Calculated properties

| crystal | space group | case | method | remark | result | lab value |
|---|---|---|---|---|---|---|
| YInCl6 | C2/c, no. 15 | - | LDA | doubtful: it includes the strain energy of another functional's geometry | energy relative to the C2 ordering -8.131 meV per atom | - |
| Tl4CdHgSe4 | P2/m | - | PET-OMAD-S (machine-learned potential) | - | volume 28.3 Å³/atom | - |
| wurtz-stannite Cu2ZnGeSe4 | - | - | r2SCAN | - | d_max from Cu to its first coordination shell 2.420 Å | - |
| MnPd5Si | P4/mmm, no. 123 | - | PBEsol | - | bulk modulus B0 182 GPa | - |
| SrNbF6 | Fm-3m, no. 225 | - | MS1 | doubtful: the average over energy may be far from the value at the Fermi level itself, and can even change the other way | density of states within about 0.2 eV of the Fermi energy 1.839 states/eV per atom | - |
| BaMn2F6 | P-31m, no. 162 | - | r2SCAN | doubtful: two programs disagree under PBEsol | calculated energy gap 2.74 eV | - |
| PbGeSeO6 | P312, no. 149 | +0.75% [0001] uniaxial strain | HSE06 | - | volume 12.9 Å³/atom | - |
| Cu2InAlSe4 | Aem2 | - | r2SCAN | - | unit cell dimension a 8.073 Å; b-axis lattice constant 8.094 Å; c lattice constant 11.33 Å; crystal density 5.246 g/cm³; average nearest-neighbour interatomic distance 2.422 Å | - |
| YbVO4 | I41/amd | - | HSE06 | - | unit cell dimension a 7.002 Å; c lattice constant 6.193 Å; crystal density 6.301 g/cm³; average nearest-neighbour interatomic distance 1.788 Å | a = 7.043, c = 6.247 Å |
| ordered PbMgS0.5Se1.5 | P4mm, no. 99 | +3% biaxial strain in (110), no Poisson relaxation | GLLB-SC | - | hole effective mass (harmonic mean over directions) 0.287 mₑ | - |
| Zr4CoNi | I422 | - | PBEsol | - | E_f -0.32 eV atom⁻¹ | - |
| Mn3Fe | P63/mmc, no. 194 | - | optPBE-vdW | - | density of states within about 0.2 eV of the Fermi energy 1.266 states/eV per atom | - |
| AgAl5 | P-3m1 | - | PET-OMat-S (machine-learned potential) | without LO-TO splitting | highest optical phonon frequency at Γ 315 cm⁻¹ | - |
| BiTeSe3 | P21/m, no. 11 | at 1 gigapascals | PBEsol | - | volume 29.3 Å³/atom | - |
| Ti4CoCu | P4/mmm | on the lattice of Ti4CoAg | PBEsol | - | average nearest-neighbour interatomic distance 2.674 Å; mean Cu-site bond distance (CN = 12) 2.819 Å | - |
| Pt6GaGe | I-42m, no. 121 | under biaxial strain of -0.8% in the (001) plane | HISS+SOC | - | calculated energy gap 0.00 eV | - |